Simulation summary

Sn$_3$ZrTe$_8$ (R-3m) | HSE06+D3(BJ) | lowest optical phonon at the zone centre (negative if imaginary) 17.17 cm⁻¹
CaNaCs$_2$F$_6$ (Fm-3m), at a pressure of 6 GPa | vdW-DF2 (remark: without LO-TO splitting) | highest zone-center phonon frequency 433 cm-1
AlAg$_3$ (Imm2) | PET-OMat-S (machine-learned potential) | volume 17.1 Å³/atom
AgLiTe (F-43m) | PET-OMAD-S (machine-learned potential) | volume 23.1 Å³/atom
Al$_2$Pt$_5$La (I4/mmm) | HSE06 | volume 16.5 Å³/atom
Na$_2$KP (Pmmn), (001) biaxial strain, ε = +1.5% | PET-OMAD-S (machine-learned potential) | volume 28.1 Å³/atom
SnPt$_2$Zr$_2$Si (R3m) | HSE06 | calculated band gap 1.44 eV
Cs3KAu2Bi2 (Pm) | Hartree-Fock | calculated band gap 5.13 eV